DFT results

Y-doped monoclinic HfO₂ (P21/c) with 6.25% of cation sites doped, charge-compensating O vacancies on 1.56% of O sites and uncompensated O vacancies on a further 3.12%, fully relaxed Hf₃₀Y₂O₆₁ supercell, one special quasi-random structure / DFT-r2SCAN (remark: not checked against measurements) / average clamped static dielectric constant: 17.9 / ⟨ε∞⟩: 4.89 / smallest principal component of the clamped static dielectric tensor: 15.2 / intermediate principal low-frequency dielectric constant at constant strain, ionic plus electronic: 18.6 / maximum principal value of the clamped static dielectric tensor (constant strain): 19.9
tetragonal (P42/nmc) HfO₂ co-doped with Gd on 12.5% and Ti on 6.25% of the cation sites, with compensating vacancies on 3.12% of the O sites, fully relaxed Hf₂₆Gd₄Ti₂O₆₂ supercell, one special quasi-random structure / DFT-r2SCAN (remark: the same calculation in r2SCAN+rVV10 missed its lab check; the tetragonal cell is distorted, and is tetragonal only on average; nearer to cubic than to tetragonal) / average clamped static dielectric constant: 24.1 / smallest principal component of the clamped static dielectric tensor: 20.9 / intermediate principal low-frequency dielectric constant at constant strain, ionic plus electronic: 25.3 / maximum principal value of the clamped static dielectric tensor (constant strain): 26.0
tetragonal (P42/nmc) phase of Hf₀.₅Zr₀.₅O₂ doped with Ga on 12.5% of cation sites, with 3.12% of the O sites vacant for charge compensation, polar-phase (111) in-plane lattice, ε∥ = +2%, this phase in its lowest-energy epitaxial orientation, single quasirandom Hf₁₄Zr₁₄Ga₄O₆₂ supercell / DFT-PBEsol (remark: the same calculation in r2SCAN+rVV10 missed its lab check; the tetragonal cell is distorted, and is tetragonal only on average) / average clamped static dielectric constant: 32.0 / static relative permittivity perpendicular to the film plane, strain held fixed, 4-fold axis inclined about 55° to the normal: 34.4 / smallest principal component of the clamped static dielectric tensor: 21.4 / intermediate principal low-frequency dielectric constant at constant strain, ionic plus electronic: 33.9 / maximum principal value of the clamped static dielectric tensor (constant strain): 40.7
tetragonal (P42/nmc) phase of HfO₂ doped with Ba on 6.25% of cation sites, with 3.12% of the O sites vacant for charge compensation, fully relaxed Hf₃₀Ba₂O₆₂ supercell, one special quasi-random structure / DFT-PBEsol (remark: the same calculation in r2SCAN+rVV10 missed its lab check; the tetragonal cell is distorted, and is tetragonal only on average) / average clamped static dielectric constant: 28.0 / smallest principal component of the clamped static dielectric tensor: 23.9 / intermediate principal low-frequency dielectric constant at constant strain, ionic plus electronic: 28.0 / maximum principal value of the clamped static dielectric tensor (constant strain): 32.0
layered Ruddlesden-Popper perovskite Ba₂HfO₄, single-domain I4/mmm phase at 0 K, (001) thin film with 0% in-plane biaxial strain, axes as in the undistorted RP cell, a ≤ b, strain held fixed / DFT-PBEsol (remark: not checked against measurements) / average total (electronic + ionic) dielectric constant: 34.7 / out-of-plane ε(0): 19.7 / static relative permittivity along the a axis: 42.2 / static permittivity in the b direction: 42.2 / εc(0): 19.7
tetragonal (P42/nmc) phase of HfO₂ doped with Ca on 3.12% of cation sites, with 1.56% of the O sites vacant for charge compensation, polar-phase (001) in-plane lattice, ε∥ = 0%, this phase in its lowest-energy epitaxial orientation, single quasirandom Hf₃₁CaO₆₃ supercell / r2SCAN+rVV10 (remark: this method missed its lab check; linear only in small fields; functionals disagree widely) / average clamped static dielectric constant: 138.9 / strain-clamped static relative permittivity normal to the film, fourfold axis perpendicular to the film normal: 233.4 / smallest principal component of the clamped static dielectric tensor: 18.9 / intermediate principal low-frequency dielectric constant at constant strain, ionic plus electronic: 76.0 / maximum principal value of the clamped static dielectric tensor (constant strain): 321.9
layered Ruddlesden-Popper perovskite Sr₅Ti₄O₁₃, (001) film at -0.5% biaxial strain, space group Ccce, the ideal Ruddlesden-Popper cell's axes a ≤ b, single domain at 0 K and fixed strain / DFT (LDA) (remark: the same calculation in r2SCAN+rVV10 missed its lab check) / average total (electronic + ionic) dielectric constant: 125 / out-of-plane ε(0): 47.5 / static relative permittivity along the a axis: 163 / static permittivity in the b direction: 163 / εc(0): 47.5
polar orthorhombic (Pca21) Hf0.25Zr0.75O2 with Y on 12.5% of the cation sites and compensating vacancies on 3.12% of the O sites, stress-free, one quasi-random Zr21Hf7Y4O62 cell / DFT-PBEsol (remark: a more distorted form of the stress-free polar phase is lower) / average clamped static dielectric constant: 26.5 / static k value along the long a-axis at fixed strain: 22.8 / static dielectric constant along b at fixed strain: 26.0 / clamped static relative permittivity along the polar axis c: 30.6